| crystal | space group | system | theory | remark | result |
|---|---|---|---|---|---|
| AgCuAl2Te4 | I-42m | - | r²SCAN | - | conduction-band effective mass 0.14 m_0 |
| orthorhombic GaInBSb$_{3}$ | Imm2 | - | PBEsol | - | polycrystalline transverse sound velocity 2.206 km/s; elastic Debye temperature θ$_{D}$ 246.0 K |
| rhombohedral Co$_{3}$RuGe$_{3}$Si | R3 | neutral vacancy on the Ge sublattice, 32-site supercell | r²SCAN | - | near-Fermi-level density of states (DOS, window half-width ≈ 0.4 eV) 0.315 states/eV per atom; degree of spin polarisation around E$_{F}$ -9.99 %; net spin magnetic moment per cell 9.952 μB; highest spin magnetic moment among all atomic sites 1.346 μB |
| TaAs2 | - | (101) film, about 10 Å thick, with Si for the outermost As | N12 | - | near-Fermi-level density of states (DOS, window half-width ≈ 0.2 eV) 0.417 states/eV per atom |
| orthorhombic Y$_{5}$Si$_{3}$ | Fmmm | - | r²SCAN | - | near-Fermi-level density of states (DOS, window half-width ≈ 0.4 eV) 1.003 states/eV per atom |
| VW8Mo4 | R-3m | (0001) surface, 11.7 Å film | r²SCAN | - | work function Φ 4.04 eV |
| (001)-oriented orthorhombic SnNb surface | Cmcm | slab thickness = 11.1 Å | PBEsol | - | work function Φ 3.82 eV |
| tetragonal AuRhNb | I4mm | - | mBEEF | - | calculated band gap 0.00 eV |
| monoclinic Ti$_{3}$GeO$_{8}$ | P2 | - | HSE06 | - | calculated maximum bandgap in the neighbourhood of the Fermi energy 3.768 eV; calculated energy gap between occupied and unoccupied states 3.768 eV |
| WSSe | - | Sb substituting for W (next to 4 S and 2 Se) in a sheet, 12.5% Sb | HSE06 | - | calculated maximum bandgap in the neighbourhood of the Fermi energy 0.622 eV; calculated energy gap between occupied and unoccupied states 0.000 eV |
| Sn3MoHfSe10 | Cm | 2D sheet, 1L | r²SCAN+rVV10 | doubtful | work function Φ 5.64 eV |
| trigonal Cs$_{3}$H$_{2}$Br | P$\bar{3}$m1 | neutral vacancy on the Cs sublattice (next to 6 H), 24-atom cell, chemical potentials of the pure elements | SevenNet-0 (machine-learned potential) | - | E$_{form}$ 1.81 eV |
| FeIr3 | P4/mmm | Ca substituting for Ir (site 1 of 2), 1 in 24 | r²SCAN | - | near-Fermi-level density of states (DOS, window half-width ≈ 0.4 eV) 0.902 states/eV per atom; net spin magnetic moment per cell 0.000 μB; highest spin magnetic moment among all atomic sites 3.252 μB |
| trigonal PdRh$_{2}$Mg$_{6}$ | P$\bar{3}$m1 | - | WC | doubtful: it includes the strain energy of another functional's geometry | enthalpy of formation -0.41 eV/atom |
| (010)-oriented monoclinic Sn$_{3}$K$_{2}$Te$_{5}$ surface | C2/m | slab thickness = 9.0 Å | PBEsol+D3(BJ) | - | VBM depth below vacuum 4.41 eV |
| orthorhombic PtLa$_{4}$SeS$_{2}$ | Imma | - | HSE06 | - | near-Fermi-level density of states (DOS, window half-width ≈ 0.4 eV) 0.515 states/eV per atom |
| (110)-oriented cubic CoCaNaH$_{6}$ surface | F$\bar{4}$3m | slab thickness = 4.9 Å | HSE06 | - | electron affinity (EA) 1.51 eV |
| (100)-oriented orthorhombic SnNi$_{5}$ surface | Cmmm | slab thickness = 5.5 Å | HSE06 | doubtful: it includes the strain energy of another functional's geometry | surface energy σ 1.35 J m-2 |
| trigonal Al$_{4}$In$_{3}$ScN$_{8}$ | P3m1 | Pb dopant on an In site (site 3 of 3), 1 out of 9 | r²SCAN | - | lattice constant a 3.316 Å; c-axis length 21.70 Å; avg. dopant–NN distance (4 neighbors) 2.201 Å; relative change in volume per atom 0.786 % |
| cubic Co$_{4}$Mn$_{3}$Ti | Im$\bar{3}$m | - | r²SCAN | doubtful | mean atomic volume 12.0 Å³ per atom |
| Hg2SO4 | P2/c | neutral S vacancy, 28-atom cell, from the pure elements | LDA | - | E$_{form}$ 8.25 eV |
| orthorhombic HfSi$_{2}$C$_{3}$ | Imm2 | - | PBEsol | - | calculated maximum bandgap in the neighbourhood of the Fermi energy 0.399 eV; calculated energy gap between occupied and unoccupied states 0.399 eV |
| tetragonal YLaP$_{2}$ | P4/mmm | neutral vacancy on the La sublattice, 32-site supercell | r²SCAN | - | near-Fermi-level density of states (DOS, window half-width ≈ 0.4 eV) 0.350 states/eV per atom |
| BaCaZn | C2/m | (110) surface, 8.5 Å film | PBEsol | - | work function Φ 2.37 eV |